Computed values

With r2SCAN, we obtain for interstitial Ta in zinc-blende BP (F-43m) (remark: the spin is unsure; a lower state may be missing) an unpaired electron count at charge +2 of 1, an unpaired electron count at charge +1 of 0.0, an unpaired electron count at charge 0 of 1, an unpaired electron count at charge -1 of 0.0, a Ta local moment for q = +2 (PAW sphere) of 0.28 μ_B and a Ta local moment for q = 0 (PAW sphere) of 0.19 μ_B.
Calculations on a Zn atom occupying an Al lattice site in monoclinic ordered Sc0.125Al0.875N (Cm) (atomically ordered alloy, substitution at the 2a Wyckoff site, 4 neighbouring N atoms, average site–N distance 1.91 Å) with r2SCAN yield an unpaired electron count at charge 0 of 1 and an unpaired electron count at charge -1 of 0.0.